Simulation summary

We ran rSCAN on MgLaScCd (F4̄3m) and found that its density of states N(E) averaged over approximately EF ± 0.2 eV is 1.130 states/eV per atom and its mean Fermi velocity ⟨vF⟩ is 2.634 10⁵ m/s.
When LiBeAs (P6̄m2) is calculated with M11-L, the density of states N(E) averaged over approximately EF ± 0.2 eV is 0.176 states/eV per atom and the mean Fermi velocity ⟨vF⟩ is 12.00 10⁵ m/s.
We ran DFT-LDA on 2H-NbS2 (P63/mmc) (-1.2% biaxial strain in the (0001) plane) and found that its density of states N(E) averaged over approximately EF ± 0.2 eV is 0.821 states/eV per atom, its strain energy per atom is 4.609 meV/atom and its average in-plane stress (tensile positive) is -3.241 GPa.
We ran HISS+SOC on Sc₂HfInC (P4/mmm) and found that its density of states N(E) averaged over approximately EF ± 0.2 eV is 0.318 states/eV per atom, its Hill-averaged shear modulus GH is 106.1 GPa, its Hill Young's modulus EH is 248.8 GPa, its c11 is 262.5 GPa, its c12 is 47.62 GPa and its c13 is 50.79 GPa.
We ran GGA-PBEsol on La₃Al₂ (Immm) and found that its density of states N(E) averaged over approximately EF ± 0.2 eV is 0.847 states/eV per atom, its Hill-averaged shear modulus GH is 26.44 GPa, its Hill Young's modulus EH is 67.36 GPa, its isotropically averaged Drude plasma energy is 2.951 eV, its ρ0λ averaged over transport directions is 21.93 10⁻¹⁶ Ω m² and its Poisson's ratio (Voigt–Reuss–Hill average) is 0.274.
When IrSiGe (Pmn2₁) is calculated with HSE, the density of states N(E) averaged over approximately EF ± 0.2 eV is 0.258 states/eV per atom, the Hill-averaged shear modulus GH is 90.27 GPa, the Hill Young's modulus EH is 230.0 GPa, the Poisson's ratio (Voigt–Reuss–Hill average) is 0.274, the longitudinal sound velocity vl (polycrystalline) is 5.372 km s⁻¹ and the polycrystalline shear wave velocity is 2.996 km s⁻¹.
When AgCu (Pm3̄m) is calculated with PBEsol+SOC, the density of states N(E) averaged over approximately EF ± 0.2 eV is 0.288 states/eV per atom, the mean Fermi velocity ⟨vF⟩ is 12.45 10⁵ m/s, the c11 is 136.0 GPa, the c12 is 137.3 GPa and the c44 is 81.82 GPa.
When L12 TaCo₃ is calculated with DFT-LDA, the density of states N(E) averaged over approximately EF ± 0.2 eV is 0.988 states/eV per atom and the mean Fermi velocity ⟨vF⟩ is 2.593 10⁵ m/s.
When Sc₃Ga₄Si₂ (P6̄2m) is calculated with GGA-PBEsol, the density of states N(E) averaged over approximately EF ± 0.2 eV is 0.410 states/eV per atom, the Hill-averaged shear modulus GH is 53.73 GPa, the Hill Young's modulus EH is 135.4 GPa, the c11 is 167.0 GPa, the c12 is 66.31 GPa and the c13 is 58.14 GPa.
We ran rev-vdW-DF2 on Ta₂WZrC₄ (Cmmm) and found that its density of states N(E) averaged over approximately EF ± 0.2 eV is 0.308 states/eV per atom.
When rock-salt hafnium nitride (Fm3̄m) (+2% equibiaxial strain in (111)) is calculated with HSE, the density of states N(E) averaged over approximately EF ± 0.2 eV is 0.258 states/eV per atom, the mean Fermi velocity ⟨vF⟩ is 12.43 10⁵ m/s, the strain energy per atom is 13.45 meV/atom and the average in-plane stress (tensile positive) is 9.497 GPa.
When VMo (P4/nmm) is calculated with optPBE-vdW, the density of states N(E) averaged over approximately EF ± 0.2 eV is 0.758 states/eV per atom and the mean Fermi velocity ⟨vF⟩ is 5.533 10⁵ m/s.
When MgYIr4 (F-43m) is calculated with r2SCAN+rVV10, the density of states N(E) averaged over approximately EF ± 0.2 eV is 0.866 states/eV per atom.
We ran optB88-vdW on ordered HfS₀.₅Se₀.₅Te (Pm) and found that its density of states N(E) averaged over approximately EF ± 0.2 eV is 0.114 states/eV per atom.
When LaPd₂Ga (R3̄m) (in the LaNi₂Ga lattice) is calculated with TPSS, the density of states N(E) averaged over approximately EF ± 0.2 eV is 0.591 states/eV per atom and the mean Fermi velocity ⟨vF⟩ is 5.049 10⁵ m/s.
When TiNbGa₂ (P4/mmm) is calculated with r2SCAN+D3(BJ), the density of states N(E) averaged over approximately EF ± 0.2 eV is 0.439 states/eV per atom and the mean Fermi velocity ⟨vF⟩ is 5.529 10⁵ m/s.